Simulation summary

Compound	Case	Functional	Remark	Result
free-standing Hf₀.₅Zr₀.₅O₂ slab (parent phase: tetragonal P42/nmc, orientation: (110), cation layers: 6)	indexed with a = 3.6 Å, b = 3.6 Å, c = 5.2 Å, Hf and Zr on alternating planes, each surface with 2 × (2 F in place of one O) per 26 Å²	PBEsol on r2SCAN+rVV10 geometries	not checked against measurements; the bare film is only metastable; it may have no barrier to the lower form; only metastable	E(products) − E(reactants) per O replaced by 2 F when the clean slab reacts with HF and liberates H₂O -2.550 eV
slab model of the orthorhombic Pca21 ZrO₂ (011) surface (free-standing, 6 cation layers)	3 adsorbed H₂O per face in a 38 Å² cell, negative face given 1 H⁺ taken from the positive face, polar direction c	HSE06 on r2SCAN+rVV10 geometries	not checked against measurements; the bare film is only metastable	reaction energy ΔE_rxn for H₂O uptake (per cell, bare-film reference, negative if downhill) -8.125 eV